DFT results

## WMoGe2Si2 (Cmmm)
PET-OMAD-S (machine-learned potential) results
G<sub>VRH</sub>: 147.9 GPa
aggregate Young's modulus Y (VRH): 354.1 GPa

## Al<sub>9</sub>Rh<sub>2</sub>(001) (P2<sub>1</sub>/c), slab thickness = 8.6 Å
PBEsol results
work function Φ: 4.44 eV

## MgZnO2 (R3m), (11-20) surface, 4.8 Å film
r²SCAN results
ionization energy: 5.62 eV

## zinc-blende indium arsenide, Ge incorporated on the As sublattice, with 25% germanium
PBE results
remark: doubtful
total spin magnetic moment of the cell: 0.402 μ_B
maximum site-projected spin moment: 0.068 μ_B

## Cd<sub>3</sub>S<sub>2</sub>Se (P-3m1), As incorporated on the S sublattice, 1 out of 8
MACE-MPA-0 (machine-learned potential) results
substitutional energy: 1.32 eV

## HfZr (R-3m), (10-10) surface, 5.4 Å film
PBE results
γ<sub>surf</sub>: 1.72 J/m²

## chalcopyrite copper indium diselenide(110) (I-42d), slab thickness = 6.1 Å
HSE06 results
electron affinity: 4.24 eV
lab value: CuInSe2 (chalcopyrite, I-42d): electron affinity 4.6 eV (p-type)

## wurtzite AgBr (P63mc), (11-20) surface, 4.4 Å film
PBEsol results
γ<sub>surf</sub>: 0.12 J/m²

## Al<sub>2</sub>Ga<sub>2</sub>N<sub>3</sub>P (P3m1), neutral missing Ga atom (4-fold site), 32-atom host supercell, chemical potentials taken from the elemental phases
r²SCAN results
remark: doubtful: it includes the strain energy of another functional's geometry
formation enthalpy: 5.33 eV

## SnGeO4 (P-421m)
PBE0@PBE results
computed minimum direct band gap: 3.537 eV

## ordered In<sub>0.5</sub>Al<sub>0.5</sub>As<sub>0.25</sub>Sb<sub>0.75</sub> (Amm2)
PBE results
remark: doubtful: it includes the strain energy of another functional's geometry
heat of formation: -0.16 eV/atom

## ordered In<sub>0.8</sub>Al<sub>0.2</sub>P<sub>0.4</sub>As<sub>0.6</sub>(100) (C2), slab thickness = 14.0 Å
PBE results
electron affinity: 3.31 eV

## GaScN2 (R3m), (11-20) surface, 8.3 Å film
PBE results
remark: doubtful: it includes the strain energy of another functional's geometry
γ<sub>surf</sub>: 1.33 J/m²

## ordered Ba<sub>0.5</sub>Sr<sub>0.5</sub>Hf<sub>0.5</sub>Ti<sub>0.5</sub>O<sub>3</sub> (Pmmm)
r²SCAN results
volume: 13.3 A^3/atom

## HfSiC<sub>2</sub> (R3m), neutral native C interstitial, +2.25% biaxial strain in the (0001) plane of the ordered structure, 28-atom supercell
HSE06@PBE results
remark: doubtful
computed max. energy gap near E<sub>F</sub>: 0.704 eV

## Ta4Nb2CN5 (Pm), neutral Nb vacancy (6-fold site), 24-atom cell
PBE results
average nearest-neighbor outward relaxation at the defect site: 0.109 Å
largest host-atom relaxation distance: 0.171 Å